KSe₃Ta [P6₃mc]
functional: hybrid DFT (HSE06)
calculated VBM–CBM gap: 0.22 eV

NaO₆TaTe [P2₁]
functional: hybrid DFT (HSE06)
calculated VBM–CBM gap: 4.13 eV

BiLuO₃ [R3c]
functional: hybrid DFT (HSE06)
calculated VBM–CBM gap: 4.25 eV

Cs2CaO2 [Ibam]
functional: DD-r2SCANH with spin-orbit coupling
calculated VBM–CBM gap: 4.87 eV